DFT results

Compound	Symmetry	Theory	Compression modulus [GPa]	lab value
CaAgAs	P63/mmc	PBE+D3(BJ)	60	-
Sn3Si2C3	Pm	PET-MAD-S 1.6 (machine-learned potential)	114	-
paraelectric hexagonal YGaO3	-	GGA-PBEsol	182	-
In2GaAl3N6	P3m1	LDA	238	-
t-hafnium oxide	-	PET-OMat-S (machine-learned potential)	177	HfO2 (PbCl2 type, Pnma): bulk modulus = 340 GPa
Co3Fe	C2/m	EAM (force field)	164	-
zinc germanium nitride (ZnGeN2)	R3m	GGA-PBE	145	-
NbMn	Cmmm	GGA-PBE	181	-